Calculated properties

Calculations on intermetallic TaNiIrZn [I$\bar{4}$m2, no. 119] with DFT-r2SCAN yield an imaginary part of the interband dielectric function at 0.5 eV of 50, an imaginary part of the interband dielectric function at 0.75 eV of 43, an imaginary part of the interband dielectric function at 1 eV of 32, an imaginary part of the interband dielectric function at 1.25 eV of 31, an imaginary part of the interband dielectric function at 1.5 eV of 30 and an imaginary part of the interband dielectric function at 2 eV of 29. With DFT-r2SCAN, we obtain for Hf$_3$NiRhAuAl$_3$ [P$\bar{6}$, no. 174] an average Bader charge of Hf of 1.63 e, an average Bader charge of Ni of -3.15 e, an average Bader charge of Rh of -2.71 e, an average Bader charge of Au of -2.64 e and an average Bader charge of Al of 1.20 e.